{"compound": "Zn2CdInGa2", "space_group": "P4mm", "method": "vdW-DF3-opt2", "remark": "doubtful", "energy relative to the composition-weighted average of ZnInGa and ZnCdGa in their P4/nmm forms [meV per atom]": 2.727}